Calculated properties

crystal & space group & method & result \\
\hline
orthorhombic CsFe(HPO$_{4}$)F$_{2}$ & C222$_{1}$, no. 20 & r2SCAN+U & energy separation to the next valence band of the same spin 0.00 eV \\
orthorhombic Cs$_{2}$PoSe & Pnma, no. 62 & r2SCAN+rVV10 & Cs 5p orbital occupancy per atom 6.0; mean energy of the filled cesium 5p states measured from the valence band edge -8.81 eV; Po 6p orbital occupancy per atom 4.5; mean energy of the filled polonium 6p states measured from the valence band edge -1.30 eV; Se 4p orbital occupancy per atom 5.0; mean energy of the filled selenium 4p states measured from the valence band edge -1.61 eV \\
monoclinic SrMo$_{2}$O$_{4}$(PO$_{4}$)$_{2}$ & P2$_{1}$/c, no. 14 & r²SCAN & effective electron mass at 13° to the a direction 8.4 m_e; electron effective mass at 13° from c* 12 m_e; b-axis electron effective mass 22 m_e \\
hexagonal Sc$_{6}$CrTe$_{2}$ & P-62m, no. 189 & r²SCAN & normalized volume derivative of the magnetic moment, (V/M)(dM/dV) 1.16; bulk modulus 65.7 GPa \\